{"formula": "non-crystalline Al2O3 carrying 7.2 OH per nm² of surface", "case": "surface O atom (bonded to H, and to C of the adsorbate; 0.2 Å below the adsorbate-free surface's top heavy atom) beside reacted CF2 (turned into CH2F2O (with H2O from the slab, with no bond to the surface)), surface concentration Γ = 0.90 nm⁻²", "xc": "r2SCAN ΔSCF on r2SCAN+rVV10 geometries", "remark": "its lab check passed, but had no case like this; one small patch, and a learned potential made the glass; the surface is metastable, as it has a lower form; other products may be lower", "O 1s binding energy (referenced to the vacuum level of the adsorbate-free surface, calibrated to one measured line) [eV]": 540.55, "ΔEB(O 1s) relative to the substrate line [eV]": 4.52, "O 1s BE shift from the substrate line (initial-state part only) [eV]": 3.19, "ΔBE_final(O 1s) vs. substrate peak [eV]": 1.33}
{"formula": "OH- and H-passivated Si(100)-2×1 (one of each per dimer, OH lining one side of the row and H the other)", "case": "surface O atom (bonded to H and Si, and to B of the adsorbate; donating an H bond to O; 0.1 Å below the adsorbate-free surface's top heavy atom) beside intact adsorbed BCl3, surface concentration Γ = 0.85 nm⁻²", "xc": "r2SCAN ΔSCF on r2SCAN+rVV10 geometries", "remark": "its lab check passed, but had no case like this; at best metastable, as a reacted form is lower", "O 1s binding energy (referenced to the vacuum level of the adsorbate-free surface, calibrated to one measured line) [eV]": 538.20}
{"formula": "non-crystalline SiO2 carrying 4.1 OH per nm² of surface", "case": "surface O atom (bonded to Si; accepting an H bond from N, accepting an H bond from O; 0.1 Å below the adsorbate-free surface's top heavy atom) beside reacted NEt3 (turned into C6H16N (with H from the slab, with no bond to the surface)), surface concentration Γ = 0.69 nm⁻²", "xc": "PBEsol ΔSCF on r2SCAN+rVV10 geometries", "remark": "its lab check passed, but had no case like this; one small patch, and a learned potential made the glass; the surface is metastable, as it has a lower form; other products may be lower", "O 1s binding energy (referenced to the vacuum level of the adsorbate-free surface, calibrated to one measured line) [eV]": 536.01, "ΔEB(O 1s) relative to the substrate line [eV]": -2.15}
{"formula": "bare amorphous InGaZnO4", "case": "O atom (bonded to C) of intact adsorbed CO, coverage 0.86 per nm²", "xc": "PBEsol ΔSCF on r2SCAN+rVV10 geometries", "remark": "its lab check passed, but had no case like this; one small patch, and a learned potential made the glass; a bond of the surface opens", "O 1s binding energy (referenced to the vacuum level of the adsorbate-free surface, calibrated to one measured line) [eV]": 536.74, "ΔEB(O 1s) relative to the substrate line [eV]": 0.66}
{"formula": "monoclinic HfO2(-111) hydroxylated to 2.3 bridged and 2.3 terminal OH groups/nm²", "case": "O atom (bonded to C and Si, and to Hf of the surface) of intact adsorbed SiMe3(OEt), surface concentration Γ = 0.76 nm⁻²", "xc": "HSE06 ΔSCF on r2SCAN+rVV10 geometries", "remark": "its lab check passed, but had no case like this", "O 1s binding energy (referenced to the vacuum level of the adsorbate-free surface, calibrated to one measured line) [eV]": 537.74, "ΔEB(O 1s) relative to the substrate line [eV]": 2.55}
{"formula": "clean m-ZrO2(-111)", "case": "surface O atom (bonded to 2 Zr, and to Al of the adsorbate; 0.1 Å above the adsorbate-free surface's top heavy atom; one of 2 alike) beside reacted AlCl3 (split into AlCl2 (on O and Zr) and Cl (on Zr)), surface concentration Γ = 0.75 nm⁻²", "xc": "HSE06 ΔSCF on r2SCAN+rVV10 geometries", "remark": "its lab check passed, but had no case like this; other products may be lower", "O 1s binding energy (referenced to the vacuum level of the adsorbate-free surface, calibrated to one measured line) [eV]": 535.42, "ΔEB(O 1s) relative to the substrate line [eV]": 0.24}
{"formula": "bare Al(111) slab", "case": "O atom (in CO; bonded to C) of the adsorbed product of the step Ru(dmbd)(CO)3 → Ru(dmbd)(CO)2* + CO* (dmbd = 2,3-dimethylbutadiene), surface concentration Γ = 0.91 nm⁻²", "xc": "r2SCAN ΔSCF on r2SCAN+rVV10 geometries", "remark": "its lab check passed, but had no case like this; the product may have lower forms", "O 1s core-level binding energy relative to EF (calibrated against one experimental peak) [eV]": 532.60}
{"formula": "Ir(111) with a quarter monolayer of O adsorbed at fcc hollows in a (2×2) pattern", "case": "surface O atom (bonded to Ir, and to Si of the adsorbate; 0.8 Å above the adsorbate-free surface's top heavy atom) beside reacted trisilylamine (split into H4NSi3 (on Ir and O) and 5 × H (on Ir)), surface concentration Γ = 0.98 nm⁻²", "xc": "r2SCAN ΔSCF on r2SCAN+rVV10 geometries", "remark": "its lab check passed, but had no case like this; other products may be lower", "O 1s core-level binding energy relative to EF (calibrated against one experimental peak) [eV]": 529.26}
{"formula": "bare Ru(0001)", "case": "O atom (bonded to C and Si, and to Ru of the surface) of intact adsorbed SiMe3(OMe), coverage 0.99 per nm²", "xc": "r2SCAN ΔSCF on r2SCAN+rVV10 geometries", "remark": "its lab check passed, but had no case like this", "O 1s core-level binding energy relative to EF (calibrated against one experimental peak) [eV]": 532.56}